Simulation summary

We ran r2SCAN+rVV10 on the reaction Zn-O + H2 → Zn-H + H-O of one molecule with one Zn-O bond in amorphous InGaZnO4 (at one 2.06 Å bond picked as typical, with the attacked Zn bonded to 5 O, and the leaving O to 2 Zn and 2 In at angles of 84°, 115° and 138° to the bond) (remark: this method missed its lab check on reaction energies; a learned potential made the glass; other bonds change too; the search is unsure in glasses with a metal; reducing the cations instead may be far more favourable) and found that its Gibbs free energy of reaction at 25 °C with each gas at 1 bar is 1.67 eV, its Gibbs free energy of reaction at 400 °C with each gas at 1 bar is 2.18 eV and its Gibbs free energy of reaction at 900 °C with each gas at 1 bar is 2.87 eV.